We ran HLE17 on Al2MgGeN4 (I-4) and found that its conduction-band effective mass is 0.30 mₑ. We ran HSE06 on MgSn3O4 (Pmm2) and found that its conduction-band effective mass is 0.39 mₑ. When AlTl2NaF6 (Fm-3m) is calculated with WC, the conduction-band effective mass is 0.46 mₑ. We ran r2SCAN+rVV10 on Al2Zn3O6 (R3m) and found that its conduction-band effective mass is 0.33 mₑ. When CdK2SiSe4 (I-42m) is calculated with GGA-PBEsol (remark: doubtful), the conduction-band effective mass is 0.46 mₑ. We ran SCAN on AgKO2 (C2/m) and found that its conduction-band effective mass is 0.89 mₑ. When Pb2GeS2Se (I4/mmm) is calculated with GGA-PBEsol (remark: doubtful: the gap is so narrow that the bands may be inverted), the conduction-band effective mass is 0.15 mₑ. When ScBiSeTe2 (R-3m) is calculated with rVV10, the conduction-band effective mass is 0.14 mₑ. We ran TASK on InCdTlCl6 (P312) (remark: doubtful) and found that its conduction-band effective mass is 1.71 mₑ. We ran AK13 on AgAuCdSiS4 (I-4) and found that its conduction-band effective mass is 0.30 mₑ. We ran WC on Zn2Cd3S4Se (R3m) and found that its conduction-band effective mass is 0.10 mₑ. When ZrAg3NaTe4 (P-43m) is calculated with LDA, the conduction-band effective mass is 0.45 mₑ. When GaIn3S6 (R3) is calculated with r2SCAN+D3(BJ)-ATM, the conduction-band effective mass is 0.10 mₑ. We ran r2SCAN+rVV10 on Zn3Mg2S4Se (Imm2) and found that its conduction-band effective mass is 0.21 mₑ. We ran AM05 on BaSrO4 (C2/m) and found that its conduction-band effective mass is 0.59 mₑ. When K4Rb4Se3S (Pm) is calculated with GGA-PBEsol, the conduction-band effective mass is 0.27 mₑ. We ran HSE06 on HfHgCuNaSSe3 (P1) and found that its conduction-band effective mass is 0.52 mₑ. When Cd4MgTe2S3 (Cm) is calculated with GGA-PBEsol, the conduction-band effective mass is 0.11 mₑ. When ZrHf2SSe5 (Cm) is calculated with r2SCAN+D3(BJ) (remark: doubtful), the conduction-band effective mass is 0.53 mₑ. We ran r²SCAN on MgMoO4 (I41/a) and found that its conduction-band effective mass is 1.38 mₑ. We ran LMBJ on Ga2BP3 (P3m1) and found that its conduction-band effective mass is 0.29 mₑ. We ran r²SCAN on WLu2Y4O12 (P-1) (remark: doubtful) and found that its conduction-band effective mass is 4.19 mₑ. We ran r²SCAN on Zn2Hg2BeSe5 (I-4m2) and found that its conduction-band effective mass is 0.09 mₑ. We ran GGA-PBEsol on Ba3SrH4N4 (Imm2) and found that its conduction-band effective mass is 0.33 mₑ. We ran GGA-PBEsol on YSbV2O8 (I-4m2) and found that its conduction-band effective mass is 1.44 mₑ. When Cd2Be4S3Se3 (P3m1) is calculated with r2SCAN+rVV10, the conduction-band effective mass is 0.30 mₑ. We ran r²SCAN on YSi2NbO8 (I-4m2) (remark: doubtful) and found that its conduction-band effective mass is 2.42 mₑ. When CaB2HfO6 (R-3c) is calculated with r2SCAN+D3(BJ), the conduction-band effective mass is 1.67 mₑ. We ran LDA on TiZrHfS6 (P3m1) (remark: doubtful: the gap is so narrow that the bands may be inverted) and found that its conduction-band effective mass is 0.91 mₑ. We ran GGA-PBEsol on SnCdPb3S5 (R3m) (remark: doubtful: the gap is so narrow that the bands may be inverted) and found that its conduction-band effective mass is 0.14 mₑ. We ran HSE06 on Rb2SnZn2Te4 (C2/m) (remark: doubtful) and found that its conduction-band effective mass is 0.39 mₑ. When K2C4N4IBr (C2/m) is calculated with GGA-PBEsol, the conduction-band effective mass is 1.57 mₑ.